Compound	Symmetry	System	expt.	Theory	Result
alpha-quartz SiO2	P3221	-1.2% biaxial strain in the (0001) plane	SiO2 (amorphous): electron mass = 0.5 m_e (film, tunnelling effective mass, thermally grown thin oxide, Fowler-Nordheim tunnelling)	PBEsol+D3(BJ)	electron effective mass m* 0.73 m₀
Ga2AlPAs2	#44	-	-	PET-OMat-S (machine-learned potential)	heat of formation -0.42 eV/atom